DFT results

Calculations on ordered CuAl0.5Ga0.5O2 in P-3m1, no. 164 with PBEsol yield a theoretical minimum vertical band gap of 2.090 eV.